When a Zn atom (bonded to 4 O; 2.98 Å from the defect) at interstitial H (charge -1; as a hydroxyl; nearest metals Ga at 2.4 Å, Ga at 2.6 Å, Ga at 2.9 Å, Zn at 3.0 Å and Ga at 3.1 Å) in amorphous oxide of Ga and Zn in the atomic ratio 2:1 is calculated with r2SCAN (remark: such values missed their lab check; a learned potential made the glass; metals trap two of the electrons), the nuclear quadrupole coupling constant C_Q of ⁶⁷Zn is 20.3 MHz and the EFG asymmetry parameter η is 0.81.
When Ag migration by the interstitial mechanism in rutile GeO2 (P42/mnm) (path: the lowest for long-range travel along one line, charge +1) is calculated with HSE06 (remark: a rival form or path lies close; not checked against measurements), the migration volume (positive if pressure raises the barrier) is 1.3 Å^3, the strain derivative of the migration barrier for biaxial strain in the (001) plane (tensile positive) is -36 meV/%, the minimum strain derivative of the migration barrier over orientations, uniaxial stress along [100] (tensile strain positive) is -56 meV/% and the maximum strain derivative of the migration barrier over orientations, uniaxial stress along [100] (tensile strain positive) is 36 meV/%.